DFT results

Compound & Space group & Case & Method & Remark & Calculated width of the largest electronic gap close to E$_F$ [eV] & Calculated occupied-unoccupied gap [eV] \\
\hline
Cu2 Ge1 O4 & C2/c, #15 & point defect Fe$_{Cu}$, 1 in 8 & r2SCAN & doubtful: the moment doesn't fit the electron count, so bands are partly filled on this k-mesh & 0.750 & 0.000 \\
C4 Co1 Li1 O4 & P$\bar{4}$3m, #215 & - & DD-RSH-CAM & - & 7.460 & 7.460 \\